RuF* → Ru* + F* on Ru(0001) / RPBE//rev-vdW-DF2 (remark: this method puts whole depositions too far uphill) / reaction energy (each species adsorbed separately) 0.92 eV
α-cristobalite SiO2(101) with 4.9 single silanols per nm², reaction Hf-O-H* + Hf(NMe2)4 → Hf-O-Hf(NMe2)3* + HNMe2 (next cycle's ligand exchange; following O-H* + HfCl4 → O-HfCl3* + HCl and then O-HfCl3* + H2O → O-HfCl2(OH)* + HCl and then O-HfCl2(OH)* + H2O → O-HfCl(OH)2* + HCl and then O-HfCl(OH)2* + H2O → O-Hf(OH)3* + HCl; the grafted Hf is bonded to one O and one OH of the surface), 1.63 nm² cell / r2SCAN+rVV10 (remark: not checked against measurements; other bonds change too) / reaction energy (from the separated reactants to the separated products) -1.59 eV / reaction energy (from the separated reactants to the adsorbed products, before desorption) -3.02 eV / desorption energy of the gaseous product 1.43 eV
clean GaAs(001)-c(4×4)β, reaction SiH4(g) → SiH3* + H* (dissociative adsorption) at the two atoms of one dimer (bare As and bare As), the dimer is the middle one of its block, 1.28 nm² cell / rev-vdW-DF2//r2SCAN+rVV10 (remark: not checked against measurements; other bonds change too) / reaction energy (from the separated reactants to the product) 0.72 eV
4H-SiC(0001) slab with every top-layer silicon atom terminated by one hydrogen atom, reaction Si-H* + HfCl4 → Si-Cl* + HfHCl3, 0.98 nm² supercell / HSE06-D3(BJ)//r2SCAN+rVV10 (remark: not checked against measurements; on the hexagonally stacked one of this polytype's two terraces; other bonds change too) / reaction energy (from the separated reactants to the adsorbed products) 0.41 eV / reaction energy (from the separated reactants to the separated products) 0.94 eV / desorption energy of the gaseous product 0.53 eV
reaction Mo((CH3)3CN)* → Mo* + (CH3)3CN* on Si-terminated tetragonal MoSi2(112) / r2SCAN+rVV10//rev-vdW-DF2 (remark: this method puts whole depositions too far uphill) / reaction energy (each species adsorbed separately) 0.32 eV
amorphous HfO$_{2}$ with 6.7 OH/nm², reaction [C6H6N]* + MoCl5 → Cl* + [C6H6N]MoCl4 at a full inhibitor layer of aniline (bound by aniline + OH* → C6H6N* + H2O; 4.2 per nm²), 1.19 nm² supercell / HSE06-D3(BJ)//r2SCAN+rVV10 (remark: not checked against measurements; one patch of a glass that a learned potential made; the separated products may be too high) / reaction energy (from the separated reactants to the separated products) -1.04 eV
reaction Ti(CH3CH(CH2)CH3)(N(CH3)2)2Cl* → Ti(CH3C(CH2)CH3)(N(CH3)2)2Cl* + H* on Al-terminated Al3Ti(110) / r2SCAN+rVV10//rev-vdW-DF2 (remark: this method puts whole depositions too far uphill) / reaction energy (each species adsorbed separately) 0.37 eV
amorphous SiBCN (hydrogen content 8 at.%, cell composition Si$_{28}$B$_{24}$N$_{54}$C$_{8}$H$_{10}$), reaction B-N + HF → B-F + H-N of one molecule with one B-N bond, attack at the B of one BN3 unit, 1.43 Å bond taken as typical, leaving N shared by 3 B at 111° and 123° to this bond / r2SCAN on r2SCAN+rVV10 geometries (remark: the same calculation in r2SCAN+rVV10 missed its lab check on reaction energies; the glass is a bond-switching model; this glass's gap and easiest reactions may be those of defects; the attacked bond doesn't fully break) / reaction energy (from the free gas and the empty glass, negative if favourable) 0.01 eV
elementary step CH$_{2}$CC* + * → CHCC* + H* on Mo(321) / optB88-vdW//rev-vdW-DF2 (remark: not checked against measurements) / reaction energy (each species adsorbed separately) -0.54 eV
elementary step CH$_{3}$CH* + * → CH$_{3}$C* + H* on W(110) / r2SCAN+rVV10//rev-vdW-DF2 (remark: not checked against measurements) / reaction energy (each species adsorbed separately) -1.07 eV
conversion of Al(CH$_{3}$CH(CH$_{2}$)CH$_{3}$)(acac)* to Al(acac)* plus CH$_{3}$CH(CH$_{2}$)CH$_{3}$* on a RhAl(110) slab with a mixed Al/Rh top layer, acac: acetylacetonate / r2SCAN+rVV10//rev-vdW-DF2 (remark: this method puts whole depositions too far uphill) / reaction energy (each species adsorbed separately) 0.33 eV
bare (100) face of TiN, reaction pyridine → C5H4N* + H* (by C-H scission, with the H going to the surface's N), 1.16 nm² supercell / optB88-vdW//r2SCAN+rVV10 (remark: not checked against measurements; its electronic state is in doubt) / reaction energy (from the separated reactants to the adsorbed products) -0.06 eV
the reaction Al(C2H5)(acac)* → Al(acac)* + C2H5* on Al/Sc-terminated Al3Sc(111), acac: acetylacetonate / RPBE//rev-vdW-DF2 (remark: this method puts whole depositions too far uphill) / reaction energy (each species adsorbed separately) -0.15 eV
Hf$_{2}$Si$_{2}$O$_{5}$N$_{2}$ with an amorphous structure, reaction Hf-O + H2O → Hf-OH + H-O of one molecule with one Hf-O bond, one scissile bond of 2.21 Å selected for a low-lying transition state, with 6 O around the target Hf and 3 Hf around the leaving O, whose other bonds are at 99° and 137° to it / PBE0-D3(BJ) on r2SCAN+rVV10 geometries (remark: the same calculation in r2SCAN+rVV10 missed its lab check on reaction energies; a learned potential made the glass; other bonds change too; the search is unsure in glasses with a metal; the attacked bond doesn't fully break) / reaction energy (from the free gas and the empty glass, negative if favourable) -1.73 eV
the reaction CH3CH2C(O)CHCCHCH* + O* → CH3CH2C(O)CHCCHC* + OH* on Ir(211) / optB88-vdW//rev-vdW-DF2 (remark: not checked against measurements) / reaction energy (each species adsorbed separately) 0.11 eV
CH$_{2}$CN dissociation into CH$_{2}$ and CN on the Ni-terminated (100) surface of δ-Ni$_{2}$Si (lattice axes b < a < c) / RPBE//rev-vdW-DF2 (remark: not checked against measurements) / reaction energy (each species adsorbed separately) 0.47 eV
the reaction TiHI3* + H* → TiI3* + H2* on Al-terminated γ-TiAl(110) / rev-vdW-DF2 (remark: this method puts whole depositions too far uphill) / reaction energy (each species adsorbed separately) 1.00 eV
CH$_{2}$CHCHC(a) → CHCHCHC(a) + H(a) step on the C49-TiSi$_{2}$(021) slab terminated by Si (bulk cell with a < c < b) / RPBE//rev-vdW-DF2 (remark: not checked against measurements) / reaction energy (each species adsorbed separately) 0.24 eV
the reaction NbI5* + H* → NbI4* + HI* on Si-terminated NbSi2(10-12) / RPBE//rev-vdW-DF2 (remark: this method puts whole depositions too far uphill; the surface itself rearranges) / reaction energy (each species adsorbed separately) 0.38 eV
the reaction CH2NCH2* → CH2NCH* + H* on Ni/Si-terminated NiSi(111) / optB88-vdW//rev-vdW-DF2 (remark: not checked against measurements) / reaction energy (each species adsorbed separately) 0.15 eV
reaction Rh(acac)* + O* → Rh(CH3C(O)CHC(CH2)O)* + OH* on Rh(211), acac: acetylacetonate / rev-vdW-DF2 (remark: this method puts whole depositions too far uphill) / reaction energy (each species adsorbed separately) -0.67 eV
Ge(001)-(2×1):H, reaction H* + H* → H2(g) (recombinative desorption; both atoms leave one Ge atom) with both atoms from the first of two neighbouring top atoms that aren't dimerised (GeH-H and GeH-H), 2.56 nm² surface cell / ωB97M-V//r2SCAN+rVV10 with a CCSD(T) cluster correction (remark: not checked against measurements) / reaction energy (to the separated products) 1.14 eV / reaction energy (to the adsorbed products, before desorption) 1.22 eV
H-terminated Si(100)-(2×1) (one H per dimer atom), etch step (*Si)2(*SiH)CH + H(g) → (*Si)2CH2 + *SiH• (H• breaking the C-Si dimer bond, from the C side; C in place of the reacting Si atom), 1.18 nm² surface cell / RPBE//r2SCAN+rVV10 (remark: not checked against measurements) / reaction energy (from the separated reactants to the product) -1.87 eV
HfN(100), Hf/N-terminated: C$_{2}$H$_{6}$* → 2 CH$_{3}$* / rev-vdW-DF2 (remark: not checked against measurements; the program warned about an electronic state) / reaction energy (each species adsorbed separately) -0.46 eV